Al$_{4}$Sb$_{3}$As (P$\bar{4}$3m, no. 215), point defect $\mathrm{Sc_{Al}}$, alloy with an ordered atomic arrangement; r2SCAN+rVV10; distance between Sc and its nearest neighbor As in the 0 charge state: 2.63 Å; Sc dopant offset from the lattice site at q = 0: 0.15 Å